Computed values

[PBEsol] NaTaN2 in I-42d: lowest optical phonon frequency at Γ (imaginary shown as negative) = 132.7 cm⁻¹
[rVV10] In2ZrI6 in R-3: lowest optical phonon frequency at Γ (imaginary shown as negative) = 19.55 cm⁻¹
[MACE-MPA-0 (machine-learned potential)] ordered PbS₀.₆Te₀.₄ in R3̄m: lowest optical phonon frequency at Γ (imaginary shown as negative) = -26.99 cm⁻¹
[PBEsol] ZnIr₄Fe in P4/mmm (remark: not the ground state): lowest optical phonon frequency at Γ (imaginary shown as negative) = 61.75 cm⁻¹
[SevenNet-0 (machine-learned potential)] Zn₂MgSSe₂ in I4̄m2: lowest optical phonon frequency at Γ (imaginary shown as negative) = 71.64 cm⁻¹
[PET-OMat-S (machine-learned potential)] NiAgCu2Al6 in P3m1: lowest optical phonon frequency at Γ (imaginary shown as negative) = 70.19 cm⁻¹
[PET-OMat-S (machine-learned potential)] β-Co2As2O7 in C2/m: lowest optical phonon frequency at Γ (imaginary shown as negative) = -86.26 cm⁻¹
[PBEsol] Ga₂Ag₃Sr in C2/m: lowest optical phonon frequency at Γ (imaginary shown as negative) = 44.23 cm⁻¹
[PET-OMat-S (machine-learned potential)] In2PSb in I-42d: lowest optical phonon frequency at Γ (imaginary shown as negative) = 49.19 cm⁻¹
[SevenNet-0 (machine-learned potential)] Sr₂Sb₂Te in I4/mmm: lowest optical phonon frequency at Γ (imaginary shown as negative) = 29.77 cm⁻¹
[PBEsol] ordered In₀.₈Ga₀.₂As₀.₂Sb₀.₈ in R3m: lowest optical phonon frequency at Γ (imaginary shown as negative) = 25.68 cm⁻¹
[PBEsol] ordered InP₀.₈Sb₀.₂ in Imm2: lowest optical phonon frequency at Γ (imaginary shown as negative) = 40.01 cm⁻¹